Simulation summary

According to PBEsol, a neutral N vacancy (V_N) (next to 3 Cr and 3 Ti) in CrTi4CN4 (R-3m) (calculated in a cell of 40 atoms) has a density of states within about 0.4 eV of the Fermi level of 0.412 states/eV per atom, a spin polarisation near the Fermi level of 2.15 %, a net spin moment of the cell of 6.059 μB and a largest spin moment on one atom of 1.915 μB.
At the SevenNet-l3i5 (machine-learned potential) level, a neutral La vacancy (V_La) (13-fold site) in Rh2La3C2N3 (I4/mmm) (50 atoms per supercell, pure elements as reference) shows a defect formation energy of 1.73 eV.
According to SevenNet-0 (machine-learned potential), Ga4YbMg (P-6m2) has a lowest optical phonon at the zone centre (negative if imaginary) of 70.74 cm⁻¹.
According to HISS, the lead(IV) sulfide (010) surface (Pnnm) (10.5 Å thick film) has an ionization energy of 4.81 eV.
At the PBEsol level, the SnInPd3 (100) surface (C2/m) (9.7 Å thick film) shows a surface energy of 1.05 J/m2.
At the HSE06 level, a neutral Ag vacancy (V_Ag) in SnAg2PdMg4 (R-3m) (32 atoms per supercell, pure elements as reference) (remark: doubtful: it includes the strain energy of another functional's geometry) shows a defect formation energy of 0.38 eV.
At the BEEF-vdW level, Zn2CuY3 (P4/mmm) shows a density of states within about 0.2 eV of the Fermi level of 1.020 states/eV per atom.
At the PBEsol level, the Zn2PdZr2 (101) surface (P4/mbm) (10.0 Å thick film) shows a mean distance to the nearest neighbour of 2.591 Å, a distance between the film's outermost nuclei of 9.374 Å and a shortest distance between two atoms of 2.459 Å.
At the r2SCAN level, the ZnHg2STe2 (100) surface (I-4m2) (6.5 Å thick film) shows a mean distance to the nearest neighbour of 2.587 Å, a distance between the film's outermost nuclei of 5.046 Å and a shortest distance between two atoms of 2.521 Å.
According to r2SCAN+rVV10, an Au-for-Pb substitution (Au_Pb) (site 1 of 2) in Pb4MgS5 (C2/m) (1 in every 12 substituted) has a theoretical widest gap near the Fermi level of 0.854 eV and a theoretical gap between filled and empty levels of 0.000 eV.
At the HSE06 level, a Sn-for-P substitution (Sn_P) (next to 4 Al) in Al3In2P3As2 (Cm) (Sn doping level: 11.1%) (remark: doubtful: the k-mesh, or the interpolation on it, may be too coarse) shows a net spin moment of the cell of 0.250 μB and a largest spin moment on one atom of 0.064 μB.
At the LDA level, the (10-10) surface of Pd5Zn (P-62m) (4.1 Å film) shows a density of states within about 0.2 eV of the Fermi level of 1.770 states/eV per atom.